Simulation summary

* Ag₂SbTe [P-6m2, No. 187]: G0W0@r²SCAN hot-electron lifetime at 2 eV (G0W0) 5.6 fs, inelastic mean free path of electrons at 2 eV from one-shot GW 2.4 nm, inelastic mean free path of electrons at 5 eV from one-shot GW 2.3 nm, G0W0 quasiparticle lifetime of holes 2 eV below the Fermi level 5.5 fs, G0W0 hole inelastic mean free path at 2 eV 4.4 nm
* Ag₃PSe₄ [Pmn2₁, No. 31]: r²SCAN+rVV10 total magnetic moment per atom 0.0 Bohr magnetons per atom
* NbSr₂O₄ [I4/mmm, No. 139]: r²SCAN+rVV10 bulk elastic modulus 145 GPa
* AlMg₂AgTe₄ [I-42m, No. 121]: full matrix elements in PBEsol, on HSE06's bands hole mobility μh (full matrix elements) 73 cm² V⁻¹ s⁻¹
* Pt₃Ti₂ [Cmcm, No. 63]: r2SCAN ρ_calc 14.51 g/cm^3, E_hull (compound itself excluded from the hull) 14 meV/atom, cohesive energy of the solid 6.27 eV per atom, density of states at the Fermi level 0.56 per eV per atom
* Cd₅SeS₄ [R3m, No. 160]: r²SCAN's bands fitted to HSE06's (with spin-orbit coupling) band-gap energy of the bands employed, from HSE06 with spin-orbit coupling (SOC) 1.56 eV
* Zr2PtSi2 [C2/m]: r2SCAN average interband ε2 from 800 to 2500 nm 30.7, spectrally averaged (700–1350 nm) volume-normalised absorption of a small nanosphere in water 4.9 μm² per μm³, spectrally averaged (400–700 nm) volume-normalised absorption of a small nanosphere in water 13.4 μm² per μm³
* Y2O2Se [P-3m1]: r2SCAN ρ_calc 5.54 g/cm^3, E_hull (compound itself excluded from the hull) -86 meV/atom, cohesive energy of the solid 6.70 eV per atom
* Ga₃Fe₅ [I4/mmm, No. 139]: r2SCAN ΔHf 0.0 eV per atom
* InGeSe₃ [R-3, No. 148]: r²SCAN+rVV10 ρ_calc 5.52 g/cm^3, E_hull (compound itself excluded from the hull) -44 meV/atom, cohesive energy of the solid 3.48 eV per atom
* V₂CaO₅ [Pmmn, No. 59]: r2SCAN highest magnetic moment on any atom 0.70 Bohr magnetons, μ0M 0.00 T, energy gain of the FM state over the most stable alternative spin configuration -19 meV per magnetic atom
* V5Ge3 [P63/mcm], (10-12) surface: r2SCAN electron work function 4.4 eV